Calculated properties

PBEsol predicts that monoclinic K3BAsP (Cc) has a formation enthalpy of -0.3 eV atom⁻¹.